Formula & Case & Method & Breaking Sn–Cl bond length [Å] & MBO(Sn–Cl) for the breaking bond & Breaking Si–H bond length [Å] & MBO(Si–H) for the breaking bond & r_Sn–H (forming bond) [Å] & Mayer bond index for the forming Sn-H bond \\
\hline
transition state of the gas-phase ligand metathesis of SnHCl with SiH$_4$ yielding SnH$_2$ and SiH$_3$Cl & singlet-state reaction & ωB97X-D3(BJ) & 2.57 & 0.51 & 1.71 & 0.47 & 1.87 & 0.46 \\